First-principles data

## Al1 Bi1 Nb6 (Pm-3, No. 200)
PET-MAD-S 1.6 (machine-learned potential) results
enthalpy of formation: -0.15 eV per atom

## C2 Co13 Y3 (P6/mmm, No. 191)
PBE results
volume: 12.6 Å^3/atom